compound, system, method, remark, result
amorphous In-Ga-Zn oxide (In:Ga:Zn = 3:2:1), "O atom (bonded to 2 In and 1 Zn at 1.93 to 2.14 Å), defect-free, quenched sample 8", r²SCAN with semicore states, such values missed their lab check; a learned potential made the glass, ¹⁷O NMR quadrupolar coupling parameter C_Q 3.91 MHz
amorphous In-Ga mixed oxide with a molar In-to-Ga ratio of 1:5, "O atom (bonded to 1 In and 2 Ga; 3.45 Å from the defect) at an O vacancy holding one H (charge -1; as H on metal; the missing O was bonded to 1 In and 2 Ga; nearest metals Ga at 1.3 Å, Ga at 2.0 Å, In at 2.2 Å, Ga at 3.5 Å and Ga at 3.6 Å)", HSE06 on r²SCAN geometries, "such values missed their lab check; a learned potential made the glass; metals trap two of the electrons, and in HSE06 such forms are almost never as stable as charge +1", ¹⁷O NMR quadrupolar coupling parameter C_Q 4.64 MHz
amorphous Ga-Zn oxide (Ga:Zn = 1:2), "O atom (bonded to 1 Ga and 2 Zn at 1.80 to 1.96 Å), defect-free, quenched sample 3", LAK on r²SCAN geometries, such values missed their lab check; a learned potential made the glass, ¹⁷O NMR quadrupolar coupling parameter C_Q 4.35 MHz
amorphous In-Zn oxide (In:Zn = 1:2), "O atom (bonded to 4 In; 3.52 Å from the defect) at interstitial H (charge +1; as a hydroxyl; nearest metals Zn at 2.3 Å, Zn at 2.4 Å, In at 2.5 Å, Zn at 2.5 Å and Zn at 2.6 Å)", LAK on r²SCAN geometries, such values missed their lab check; a learned potential made the glass, ¹⁷O NMR quadrupolar coupling parameter C_Q 1.44 MHz
amorphous In-Ga mixed oxide with a molar In-to-Ga ratio of 1:1, "O atom (bonded to 4 In; to 2 In and 1 Ga without the defect; 3.09 Å from the defect) at an O vacancy holding one H (charge -1; as H on metal; the missing O was bonded to 1 In and 2 Ga; nearest metals Ga at 2.0 Å, Ga at 2.2 Å, In at 2.3 Å, In at 2.8 Å and In at 3.5 Å)", r2SCAN, "such values missed their lab check; a learned potential made the glass; metals trap two of the electrons, and in HSE06 such forms are almost never as stable as charge +1; includes a lasting rearrangement of the glass", ¹⁷O NMR quadrupolar coupling parameter C_Q -2.85 MHz; asymmetry parameter of the nuclear quadrupole interaction 0.47
amorphous In-Ga mixed oxide with a molar In-to-Ga ratio of 1:2, "O atom (bonded to 2 In and 2 Ga; 3.61 Å from the defect) at interstitial H (charge +1; as a hydroxyl; nearest metals Ga at 2.5 Å, In at 2.6 Å, Ga at 2.6 Å, In at 2.7 Å and In at 2.9 Å)", HSE06 on r²SCAN geometries, such values missed their lab check; a learned potential made the glass, ¹⁷O NMR quadrupolar coupling parameter C_Q 3.87 MHz
amorphous In2O3, "O atom (bonded to 4 In at 2.08 to 2.58 Å), defect-free, quenched sample 5", r²SCAN with semicore states, such values missed their lab check; a learned potential made the glass, ¹⁷O NMR quadrupolar coupling parameter C_Q 4.54 MHz
"amorphous mixed oxide of indium, gallium and zinc in the atomic proportions 10:1:1", "O atom (bonded to 3 In at 2.07 to 2.31 Å), pristine, quenched model 7", LAK on r²SCAN geometries, such values missed their lab check; a learned potential made the glass, ¹⁷O NMR quadrupolar coupling parameter C_Q 4.16 MHz
"amorphous mixed oxide of indium, gallium and zinc in the atomic proportions 1:2:1", "O atom (bonded to 1 In and 2 Ga; 3.65 Å from the defect) at an O vacancy (charge 0; the missing O was bonded to 1 In and 2 Ga; nearest metals Ga at 1.4 Å, Ga at 1.5 Å, In at 3.3 Å, In at 3.4 Å and Ga at 3.5 Å)", HSE06 on r²SCAN geometries, "such values missed their lab check; a learned potential made the glass; includes a lasting rearrangement of the glass; the sign means little, as η is near 1", ¹⁷O NMR quadrupolar coupling parameter C_Q 5.52 MHz
amorphous Ga-Zn mixed oxide with a molar Ga-to-Zn ratio of 1:5, "O atom (bonded to 4 Zn; 2.58 Å from the defect) at an O vacancy (charge +2; the missing O was bonded to 1 Ga and 3 Zn; nearest metals Zn at 2.2 Å, Zn at 2.4 Å, Zn at 2.8 Å, Ga at 2.9 Å and Ga at 3.1 Å)", LAK on r²SCAN geometries, such values missed their lab check; a learned potential made the glass; includes a lasting rearrangement of the glass, ¹⁷O NMR quadrupolar coupling parameter C_Q -2.54 MHz
amorphous In-Ga-Zn oxide (In:Ga:Zn = 2:1:1), "O atom (bonded to 2 In, 1 Ga and 1 Zn; 3.99 Å from the defect) at interstitial H (charge -1; as H on metal; nearest metals In at 1.8 Å, Ga at 1.9 Å, Ga at 2.7 Å, Ga at 3.2 Å and In at 3.2 Å)", HSE06 on r²SCAN geometries, such values missed their lab check; a learned potential made the glass; the structure isn't a minimum in HSE06; usually not the lowest form at this charge; includes a lasting rearrangement of the glass, ¹⁷O NMR quadrupolar coupling parameter C_Q 2.99 MHz
amorphous In-Ga mixed oxide with a molar In-to-Ga ratio of 2:1, "O atom (bonded to 3 In and 1 Ga; to 2 In and 1 Ga without the defect; 3.46 Å from the defect) at an O vacancy (charge +2; the missing O was bonded to 4 In; nearest metals In at 2.3 Å, In at 2.4 Å, In at 2.5 Å, In at 2.8 Å and In at 3.0 Å)", HSE06 on r²SCAN geometries, "such values missed their lab check; a learned potential made the glass; the sign means little, as η is near 1", ¹⁷O NMR quadrupolar coupling parameter C_Q 3.22 MHz
amorphous In-Ga-Zn oxide (In:Ga:Zn = 1:1:4), "O atom (bonded to 1 In, 1 Ga and 2 Zn; to 1 In, 1 Ga and 1 Zn without the defect; 2.76 Å from the defect) at an O vacancy holding two H (charge 0; as two H on metals; the missing O was bonded to 1 In, 1 Ga and 2 Zn; nearest metals Ga at 1.8 Å, Zn at 2.1 Å, In at 2.4 Å, Zn at 2.6 Å and Ga at 3.3 Å)", HSE06 on r²SCAN geometries, "such values missed their lab check; a learned potential made the glass; the sign means little, as η is near 1", ¹⁷O NMR quadrupolar coupling parameter C_Q -3.77 MHz
"amorphous mixed oxide of indium, gallium and zinc in the atomic proportions 2:1:3", "O atom (bonded to 2 In and 1 Ga; 2.83 Å from the defect) at an O vacancy holding one H (charge -1; as H on metal; the missing O was bonded to 2 In and 2 Zn; nearest metals In at 1.4 Å, In at 2.3 Å, Zn at 2.4 Å, Zn at 3.1 Å and Zn at 3.1 Å)", r2SCAN, "such values missed their lab check; a learned potential made the glass; it may ionize in a larger cell; metals trap two of the electrons, and in HSE06 such forms are almost never as stable as charge +1", ¹⁷O NMR quadrupolar coupling parameter C_Q 4.46 MHz; asymmetry parameter of the nuclear quadrupole interaction 0.24
"amorphous mixed oxide of indium, gallium and zinc in the atomic proportions 2:3:1", "O atom (bonded to 1 In and 2 Ga at 1.86 to 2.11 Å), pristine, quenched model 7", LAK on r²SCAN geometries, such values missed their lab check; a learned potential made the glass, ¹⁷O NMR quadrupolar coupling parameter C_Q 3.65 MHz
amorphous Ga-Zn mixed oxide with a molar Ga-to-Zn ratio of 1:1, "O atom (bonded to 3 Ga at 1.85 to 1.89 Å), pristine, quenched model 6", LAK on r²SCAN geometries, such values missed their lab check; a learned potential made the glass, ¹⁷O NMR quadrupolar coupling parameter C_Q 6.01 MHz
amorphous In-Ga-Zn oxide (In:Ga:Zn = 1:4:1), "O atom (bonded to 3 Ga at 1.90 to 1.94 Å), defect-free, quenched sample 7", r²SCAN with semicore states, such values missed their lab check; a learned potential made the glass, ¹⁷O NMR quadrupolar coupling parameter C_Q 5.58 MHz
amorphous In-Ga mixed oxide with a molar In-to-Ga ratio of 3:1, "O atom (neighbours Ga at 1.87 Å (which has 5 O), Ga at 1.92 Å (4 O), In at 2.33 Å (6 O), In at 2.45 Å (6 O); 1.84 Å from the defect) at an O vacancy (charge +2; the missing O was bonded to 3 In and 1 Ga; nearest metals In at 2.1 Å, Ga at 2.4 Å, In at 2.5 Å, In at 2.7 Å and Ga at 3.3 Å)", LAK on r²SCAN geometries, such values missed their lab check; a learned potential made the glass, ¹⁷O NMR quadrupolar coupling parameter C_Q 4.93 MHz; asymmetry parameter of the nuclear quadrupole interaction 0.32
amorphous In-Zn oxide (In:Zn = 2:1), "O atom (bonded to 3 In and 1 Zn; 3.82 Å from the defect) at an O vacancy with one H 2.8 Å away (charge -1; as H on metal; the missing O was bonded to 3 In; the metals nearest to the vacant site are In at 1.4 Å, Zn at 2.0 Å, Zn at 2.4 Å, In at 2.5 Å and Zn at 3.2 Å)", LAK on r²SCAN geometries, "such values missed their lab check; a learned potential made the glass; the structure isn't a minimum in HSE06; it may ionize in a larger cell; metals trap two of the electrons, and in HSE06 such forms are almost never as stable as charge +1", ¹⁷O NMR quadrupolar coupling parameter C_Q 1.30 MHz
amorphous In-Ga-Zn oxide (In:Ga:Zn = 3:1:2), "O atom (bonded to 3 In and 1 Ga; 2.87 Å from the defect) at interstitial H (charge -1; as a hydroxyl; nearest metals Ga at 2.4 Å, Ga at 2.5 Å, In at 2.6 Å, In at 2.7 Å and Zn at 3.2 Å)", r2SCAN, "such values missed their lab check; a learned potential made the glass; it may ionize in a larger cell; metals trap two of the electrons, and in HSE06 such forms are almost never as stable as charge +1", ¹⁷O NMR quadrupolar coupling parameter C_Q -1.14 MHz; asymmetry parameter of the nuclear quadrupole interaction 0.45
am-Ga2O3, "O atom (bonded to 3 Ga at 1.82 to 1.92 Å), pristine, quenched model 7", r²SCAN with semicore states, such values missed their lab check; a learned potential made the glass, ¹⁷O NMR quadrupolar coupling parameter C_Q 5.42 MHz
amorphous Ga-Zn oxide (Ga:Zn = 2:1), "O atom (bonded to 3 Ga and 1 Zn; 2.76 Å from the defect) at an O vacancy holding one H (charge +1; as H on metal; the missing O was bonded to 2 Ga and 2 Zn; nearest metals Ga at 1.7 Å, Ga at 2.2 Å, Zn at 2.5 Å, Zn at 2.5 Å and Zn at 2.9 Å)", HSE06 on r²SCAN geometries, such values missed their lab check; a learned potential made the glass, ¹⁷O NMR quadrupolar coupling parameter C_Q -2.97 MHz
amorphous In-Zn mixed oxide with a molar In-to-Zn ratio of 1:5, "O atom (bonded to 1 In and 2 Zn; 2.93 Å from the defect) at interstitial H (charge -1; as H on metal; nearest metals Zn at 1.7 Å, Zn at 1.7 Å, Zn at 2.1 Å, Zn at 2.6 Å and In at 3.1 Å)", r2SCAN, such values missed their lab check; a learned potential made the glass; usually not the lowest form at this charge, ¹⁷O NMR quadrupolar coupling parameter C_Q 4.19 MHz; asymmetry parameter of the nuclear quadrupole interaction 0.79
"amorphous mixed oxide of indium, gallium and zinc in the atomic proportions 1:1:2", "O atom (bonded to 4 Zn; 3.39 Å from the defect) at interstitial H (charge +1; as a hydroxyl; nearest metals Zn at 2.3 Å, Zn at 2.4 Å, Ga at 2.8 Å, Zn at 3.1 Å and Ga at 3.2 Å)", HSE06 on r²SCAN geometries, such values missed their lab check; a learned potential made the glass, ¹⁷O NMR quadrupolar coupling parameter C_Q -3.00 MHz
amorphous In-Zn mixed oxide with a molar In-to-Zn ratio of 5:1, "O atom (bonded to 3 In and 1 Zn; 3.29 Å from the defect) at an O vacancy (charge +2; the missing O was bonded to 3 In; nearest metals In at 2.3 Å, In at 2.5 Å, In at 3.0 Å, In at 3.6 Å and In at 3.7 Å)", HSE06 on r²SCAN geometries, such values missed their lab check; a learned potential made the glass; includes a lasting rearrangement of the glass, ¹⁷O NMR quadrupolar coupling parameter C_Q -2.18 MHz
amorphous Ga-Zn mixed oxide with a molar Ga-to-Zn ratio of 5:1, "O atom (bonded to 3 Ga; 3.45 Å from the defect) at an O vacancy holding one H (charge +1; as H on metal; the missing O was bonded to 3 Ga; nearest metals Ga at 1.9 Å, Ga at 2.0 Å, Ga at 2.3 Å, Ga at 3.4 Å and Ga at 3.4 Å)", r2SCAN, such values missed their lab check; a learned potential made the glass, ¹⁷O NMR quadrupolar coupling parameter C_Q 5.27 MHz; asymmetry parameter of the nuclear quadrupole interaction 0.18